{"formula": "Cs5RbAu2Br4", "sg": "C2", "xc": "WC", "remark": "doubtful: it includes the strain energy of another functional's geometry", "E_mix (ref. Rb3AuBr2 and Cs3AuBr2, both Immm) [meV/atom]": 1.221}
{"formula": "SrAgSi", "sg": "I-4m2", "xc": "DFT-PBEsol", "C33 [GPa]": 100.9, "C44 [GPa]": 21.95, "ħω_p (directional average) [eV]": 2.972, "ħω_p,ab [eV]": 2.671, "Drude ħω_p (c-axis component) [eV]": 3.498, "ρ × λ (directional average) [10⁻¹⁶ Ω m²]": 22.71}
{"formula": "cubic CsCaCl3", "xc": "DFT-PBEsol", "arithmetic mean of the Voigt and Reuss shear moduli [GPa]": 14.87, "VRH Young's modulus [GPa]": 37.78, "C11 [GPa]": 61.28, "C12 [GPa]": 10.50, "C44 [GPa]": 10.24}
{"formula": "Ti6Al3C2N", "sg": "Cm", "case": "+1.2% biaxial strain in the (010) plane", "xc": "DFT-r2SCAN", "electronic density of states near the Fermi level (within about 0.4 eV) [states/eV per atom]": 0.434, "E_strain [meV/atom]": 4.194, "direction-averaged in-plane stress σip (positive for tension) [GPa]": 3.960}
{"formula": "Zr6GaSi", "sg": "P-6m2", "xc": "vdW-DF-cx", "ΔEf [eV/atom]": -0.38}
{"formula": "rhombohedral Sb", "case": "-0.5% biaxial strain in the (11-20) plane", "xc": "SevenNet-l3i5 (machine-learned potential)", "lowest Γ-point phonon frequency excluding acoustic modes (imaginary reported as negative) [cm⁻¹]": 93.96}
{"formula": "CaAsH", "sg": "P2_1/m", "xc": "PBEsol0+SOC", "lowest Γ-point phonon frequency excluding acoustic modes (imaginary reported as negative) [cm⁻¹]": 76.06}
{"formula": "LaYGaGe", "sg": "Amm2", "xc": "SCAN", "ΔEf [eV/atom]": -0.86}